Calculated properties

With HSE06 hybrid DFT, we obtain for Be2GeSiSb4 (space group I-4) (remark: doubtful: it includes the strain energy of another functional's geometry) an E_f of 0.01 eV atom⁻¹.
Calculations on Ti2Ni4AlGa (space group P4/mmm) with HSEsol (remark: doubtful: it relaxed to a cell whose proportions differ from the given one's by over 8%) yield a cell volume per atom of 12.2 Å³/atom.
With r2SCAN meta-GGA, we obtain for Ruddlesden-Popper Ba2SnO4 (space group I4/mmm) (-1% uniaxial strain along [110]) an average electron effective mass of 0.39 m₀.
Calculations on Sc2CoAl (space group P4/mmm) (on the lattice of Sc2CoIn) with r2SCAN meta-GGA yield a density of electronic states g(E) within roughly 0.2 eV on either side of the Fermi level of 0.453 states/eV per atom, an average electron speed at the Fermi level of 4.435 10⁵ m/s, a DOS spin polarization near EF of 2.03 %, a maximum spin magnetic moment on a single atom of 1.565 μB and an orbital magnetic moment μL of the most magnetic species of 0.048 μB.
Calculations on Cu2GaAlSe4 (copper gallium aluminum selenide) (space group Aem2) with rev-vdW-DF2 (remark: doubtful: it includes the strain energy of another functional's geometry) yield an E_f of -0.51 eV atom⁻¹.
Calculations on Cs2PdF3Br (space group Amm2) with HSE06 hybrid DFT yield a theoretical Eg (direct) of 3.450 eV.
With r2SCAN meta-GGA, we obtain for Ta5Sb (tantalum antimonide) (space group Cmmm) (at p = 0.5 GPa) a theoretical bandgap of 0.00 eV.
With r2SCAN meta-GGA, we obtain for Y12TlSn3 intermetallic (space group P4/mmm) a cell volume per atom of 28.3 Å³/atom.
Calculations on Ta3Co7FeAl intermetallic (space group P3m1) with EAM (force field) yield a cell volume per atom of 13.1 Å³/atom.
With r2SCAN+rVV10, we obtain for ZrTaGaC (zirconium tantalum gallium carbide) (space group P3m1) a cell volume per atom of 15.3 Å³/atom.
Calculations on LiFe3C (lithium iron carbide) (space group Pm-3m) with r2SCAN meta-GGA yield a density of electronic states g(E) within roughly 0.2 eV on either side of the Fermi level of 0.784 states/eV per atom, a DOS spin polarization near EF of -65.43 % and a maximum spin magnetic moment on a single atom of 2.748 μB.
With HSE06 hybrid DFT, we obtain for ZrGeSiN4 (space group Imma) (+1% (001) biaxial strain) a theoretical Eg (direct) of 1.650 eV.